[r2SCAN+rVV10] pristine AlN(101̄0) after adsorption of 2.2 HF/nm², 0.93 nm² surface cell (remark: from a provisional projection): mean ICOHP of the intact back bonds to Al before the modification (surface N bonded to 1 H of the added atoms) = -6.81 eV, mean ICOHP of the intact back bonds to Al after the modification (surface N bonded to 1 H of the added atoms) = -5.53 eV
[B3LYP-D4/C-PCM with no outer waters] [Se(OH)₃]⁺(aq), trigonal pyramid, spin singlet: highest harmonic wavenumber = 3661 cm-1
[r2SCAN-D4/SMD//B3LYP-D4] the aqueous reaction Si(OH)2(NH2)(N(SiH3)2) + H2O → Si(OH)3(NH2) + SiH3(NHSiH3), undissociated molecules at 1 mol/L in pure water, no explicit solvent (remark: checked against only a few measurements): Gibbs energy of reaction at 25 °C = -43.7 kJ/mol
[DFT (r2SCAN)] CaF₂ (calcium fluoride) in Fm3̄m, #225, Wᵢ center (remark: the spin is unsure; a lower state may be missing): unpaired electrons (charge +4) = 2, unpaired electrons (charge +3) = 1, unpaired electrons (charge +2) = 0.0, unpaired electrons (charge +1) = 1, unpaired electrons (charge 0) = 0.0, local moment on the W atom (charge +4, in its PAW sphere) = 1.72 μB